## brookite TiO2 (Pbca), (010) surface, 13.9 Å film
r²SCAN results
remark: doubtful: it includes the strain energy of another functional's geometry
surface formation energy: 1.1 J/m2
measured: TiO2 (brookite, Pbca): mean surface energy 1 J/m² (calorimetry)

## ordered GaSe₀.₇₅S₀.₂₅ (P3m1, trigonal), neutral selenium-on-sulfur antisite (Se_{S}) (site 1 of 2), 48-atom cell
PBE+D3(BJ) results
average outward displacement of the defect's nearest neighbors: 0.057 angstrom
maximum displacement of a host atom from its unrelaxed position: 0.058 angstrom

## WHf₃O₈ (P1, triclinic)
SevenNet-0 (machine-learned potential) results
Debye temperature Θ_D from the average sound velocity: 377.6 K

## Zn₄Be₂Te₂SSe₃ (Cm, monoclinic)
GGA-PBEsol results
volume per atom: 22 Å3/atom